| crystal | symmetry | system | theory | result |
|---|---|---|---|---|
| TiTa3B4 | Amm2 | (001) surface | PET-MAD (on structures that it relaxed, not DFT) | barrier to splitting gaseous H2O by a learned potential, which relaxed the structures 0.00 eV; barrier to splitting adsorbed H2O by a learned potential, which relaxed the structures 0.36 eV |
| LaCoGe$_{3}$ | I4mm, No. 107 | (100) facet | RPBE | barrier to splitting gaseous H2 in RPBE 0.21 eV; barrier to splitting adsorbed H2 in RPBE 0.05 eV; adsorption energy of whole H2 in RPBE -0.32 eV; energy of H2's fragments side by side in RPBE -0.35 eV |
| BaThRu$_{4}$B$_{4}$ | F222, No. 22 | - | r2SCAN | density 8.84 g/cm³; energy above competing phases 98 meV/atom; cohesive energy 6.22 eV/atom; states at Fermi level 0.40 per eV per atom |
| Sr$_{2}$Ca$_{9}$O$_{11}$ | P$\bar{1}$, No. 2 | - | GW (G0W0 from r2SCAN) | calculated band gap 6.29 eV |